Computed values

When BaPd₂P₂ [P4/mmm] is calculated with r2SCAN, the average DOS within approximately ±0.2 eV of the Fermi level is 0.229 states/eV per atom.

We ran PBEsol on LiNbO3 [R-3] (on the lattice of LiAsO3) and found that its electron effective mass is 1.35 m0.

We ran r2SCAN on WSe3 [P6/mmm] and found that its elastic tensor component C33 is 159.3 GPa, its elastic tensor component C44 is 15.89 GPa, its isotropic Poisson ratio (VRH) is 0.279, its longitudinal sound speed in the polycrystalline material is 4.446 km/s, its aggregate shear-wave velocity V_S is 2.462 km/s and its θ_D from elastic constants is 256.7 K.

We ran PET-OMat-S (machine-learned potential) on Sc₂TaNbN₄ [P6̄m2] and found that its formation energy per atom is -1.7 eV per atom.